Computed values

| formula | system | functional | remark | result |
|---|---|---|---|---|
| bulk InAs (F-43m) in which Zn substitutes for 6.25% of the In (N_Zn = 1.1×10²¹ cm⁻³) | periodic doping, neutral charge state, lattice vectors held at pristine r2SCAN+rVV10 values, SOC off | HSE06 on r²SCAN geometries | not checked against measurements | Fermi level below the valence band edge (undoped host with as many holes in rigid bands) 0.295 eV; density of states at the Fermi level (undoped host with as many holes in rigid bands) 6e+21 per eV per cm³ |
| InAs (F-43m) with C on 6.25% of the As sites (1.1×10²¹ cm⁻³) | periodic array of neutral dopants, at the undoped r2SCAN+rVV10 lattice, no spin-orbit coupling | TASK on r²SCAN geometries | not checked against measurements | Fermi level below the valence band edge (undoped host with as many holes in jellium) 0.290 eV |